beta-N<sub>4</sub>Si<sub>3</sub>, Ir replacing Si, defects of charge +1 at 1×10²⁰ cm⁻³, no scattering by free electrons or holes, mean over crystal directions | HSE06 (partly with r2SCAN force constants) + T-matrix and Boltzmann transport (remark: the same calculation in r2SCAN missed its lab check on dopants that give free carriers; the defect's scattering is probably a little low; this method makes the pure crystal's conductivity far too high) | κ<sub>lat</sub> at 300 K with boundary scattering (L = 20 nm) 16.5 W/(m·K) | κ<sub>lat</sub> at 300 K with boundary scattering (L = 100 nm) 27.6 W/(m·K) | κ<sub>lat</sub> at 300 K with boundary scattering (L = 1000 nm) 36.7 W/(m·K)
amorphous SiO2 with one OH group to six Si (modelled as Si36O75H6), reaction Si-OH + HBr → Si-Br + H2O of one molecule with one Si-OH bond, at one 1.61 Å bond picked as typical, with the attacked Si bonded to 4 O, and the leaving O to 1 H and 1 Si at an angle of 121° to the bond | transition-state theory on r2SCAN+rVV10 (remark: not checked against measurements; the glass is a bond-switching model; the highest of 2 saddles; includes a lasting rearrangement of the glass; a higher saddle may lie on the way; no tunnelling or back reaction) | reaction rate per bond at 400 °C in equilibrium with a gas reservoir at 1 bar (log10 of the value in s⁻¹) -2.7 | reaction rate per bond at 900 °C in equilibrium with a gas reservoir at 1 bar (log10 of the value in s⁻¹) 1.0
non-crystalline In–Ga–Zn oxide with [In]:[Ga]:[Zn] = 1:2:1, O atom (bonded to 2 Ga and 1 Zn; 3.70 Å from the defect) at interstitial H (charge +1; as a hydroxyl; nearest metals In at 2.6 Å, Zn at 2.7 Å, In at 2.8 Å, Zn at 2.9 Å and In at 3.0 Å) | r2SCAN meta-GGA (remark: not checked against measurements; a learned potential made the glass; without the cell's charged background, about 0.2 eV higher per unit of positive charge; with the core hole its sign may differ) | ΔE<sub>B</sub>(O 1s, initial state) with respect to the pristine-film O average 0.26 eV | change in the atom's initial-state O 1s binding energy on introducing the defect 0.04 eV
amorphous ternary oxide containing gallium and zinc in a mole ratio of 5 to 1, Ga atom (bonded to 5 O at 1.87 to 2.23 Å), sample 6, generated by quenching, no defect introduced | HSE06 on r2SCAN geometries (remark: such values missed their lab check; a learned potential made the glass) | ⁷¹Ga QCC (C_Q) -11.9 MHz
CH<sub>3</sub>F* → CH<sub>3</sub>* + F* on the Si-terminated Mo<sub>5</sub>Si<sub>3</sub>(110) surface | rev-vdW-DF2 (remark: a structure isn't fully relaxed) | breaking C-F bond distance at the TS 2.07 Å | abs(ν<sub>imag</sub>) at the TS, rigid slab 172 cm⁻¹ | net charge on the adsorbate at the saddle point (Bader partitioning) -0.48 e | ZPE difference between transition state and initial state -0.12 eV
single Sr atom on freestanding pristine monolayer HfS<sub>2</sub> in the 1T phase | HSE06+rVV10 on r2SCAN+rVV10 geometries (remark: the same calculation in r2SCAN+rVV10 missed its lab check; may not be converged) | transition-state energy for penetration relative to the free atom 2.87 eV
Mo<sub>3</sub>Si in Pm-3n, No. 223, Co impurity, element-rich limits at μ<sub>i</sub> = μ<sub>i</sub>(pure element) or where a vacancy formation energy reaches zero, other compounds neglected | PBEsol on r2SCAN geometries (remark: not checked against measurements) | equilibrium activation energy for diffusion by the interstitial mechanism, relative to its most stable site (Mo-rich limit) 5.07 eV | equilibrium activation energy for diffusion by the interstitial mechanism, relative to its most stable site (Si-rich limit) 4.59 eV
Nd-substituted wurtzite GaN (33.3% cation-site substitution), zero stress, one Ga<sub>32</sub>Nd<sub>16</sub>N<sub>48</sub> special quasirandom structure (SQS) | HSE06 hybrid DFT (remark: the same calculation in r2SCAN+rVV10 missed its lab check) | ε<sub>∞</sub>,⊥ 6.07 | optical dielectric constant along the c-axis 6.07